DFT results

Compound & Case & Theory & Remark & Result \\
\hline
stack of 5 WS$_2$ monolayers arranged as AbA CaC AcA CaC AbA & stacking sequence read from the bottom up, capital letters denote anions & r2SCAN+rVV10 & not checked against measurements & interlayer binding energy E$_b$ per interface 22.52 meV/Å^2; change in electrostatic potential from the bottom vacuum to the top vacuum 0.0 mV; vertical electric polarisation P_2D (upwards taken as positive) 0.000 pC/m \\
4L-MoSe$_2$ in the AbA/BaB/AbA/BaB stacking configuration & stacking sequence read from the bottom up, capital letters denote anions & r2SCAN+rVV10 & not checked against measurements & interlayer binding energy E$_b$ per interface 22.14 meV/Å^2; change in electrostatic potential from the bottom vacuum to the top vacuum 0.0 mV; vertical electric polarisation P_2D (upwards taken as positive) 0.000 pC/m \\
bilayer of MoSSe (S-Mo-Se from the bottom) on MoSSe (Se-Mo-S from the bottom) sliding from AbA BcB to AbA CaC stacking & stacking sequence read from the bottom up, capital letters denote anions & optB86b-vdW & not checked against measurements; sensitive to the choice of valence shells & energy per unit area required to separate the layers 25.24 meV/Å^2; energy barrier to lateral sliding of the layers 16.88 meV per unit cell; energy barrier per unit area for interlayer sliding 1.874 meV/Å^2; peak interlayer shear stress τ$_{max}$ 510 MPa \\
3-layer stack of InSe in AbbA BccB AbbA stacking & stacking sequence read from the bottom up, capital letters denote anions & DFT (LDA) & not checked against measurements; the LDA lacks long-range dispersion & interlayer binding energy E$_b$ per interface 10.25 meV/Å^2 \\
stack of two identically oriented WSe$_2$ monolayers gliding from the AbA BcB to the AbA CaC arrangement & stacking sequence read from the bottom up, capital letters denote anions & optB86b-vdW & not checked against measurements; sensitive to the choice of valence shells & energy per unit area required to separate the layers 24.60 meV/Å^2; energy barrier to lateral sliding of the layers 15.81 meV per unit cell; energy barrier per unit area for interlayer sliding 1.680 meV/Å^2; peak interlayer shear stress τ$_{max}$ 447 MPa \\
α-In$_2$Se$_3$ bilayer with inward-facing fourfold-coordinated sides along the AcBbA BcCaB → AcBbA CaAbC sliding path & biaxially strained by -2%, stacking written from the bottom layer up, anion sites capitalized & rev-vdW-DF2 & not checked against measurements; a layer's own planes slip at some shifts, so it may keep its form only by symmetry; sensitive to the choice of valence shells & energy per unit area required to separate the layers 15.88 meV/Å^2; peak interlayer shear stress τ$_{max}$ 284 MPa \\
5-layer stack of MoS2 in AbA BcB CaC BcB AbA stacking & stacking sequence read from the bottom up, capital letters denote anions & DFT (LDA) & not checked against measurements; the LDA lacks long-range dispersion & interlayer binding energy E$_b$ per interface 12.60 meV/Å^2 \\
bilayer ZrSe$_2$ in antiparallel alignment as it slides from the AbC AcB to the AbC BaC configuration & biaxially strained by -2%, stacking written from the bottom layer up, anion sites capitalized & optB86b-vdW & not checked against measurements; rough, as the gap is nearly or fully closed; sensitive to the choice of valence shells & energy per unit area required to separate the layers 22.54 meV/Å^2; energy barrier to lateral sliding of the layers 12.52 meV per unit cell; energy barrier per unit area for interlayer sliding 1.063 meV/Å^2; peak interlayer shear stress τ$_{max}$ 250 MPa \\
a bilayer of α-In2Se3-type Ga2Se3 (fourfold side down) on α-In2Se3-type Ga2Se3 (fourfold side up) sliding from AcBbA BcCaB to AcBbA CaAbC stacking & sites lettered from the bottom, anions in capitals & DFT (LDA) & not checked against measurements; the LDA lacks long-range dispersion & energy per unit area required to separate the layers 9.12 meV/Å^2 \\
an antiparallel bilayer of H-MoTe2 sliding from AbA BaB to AbA CbC stacking & sites lettered from the bottom, anions in capitals & r2SCAN+rVV10 & not checked against measurements & interlayer E$_b$ (AbA BaB) 22.18 meV/Å^2; barrier to in-plane interlayer translation out of AbA BaB stacking 39.36 meV per unit cell; interlayer sliding barrier per unit area starting from the AbA BaB configuration 3.635 meV/Å^2; sliding energy barrier from AbA CbC stacking 2.87 meV per unit cell; peak interlayer shear stress on sliding from AbA BaB stacking 672 MPa \\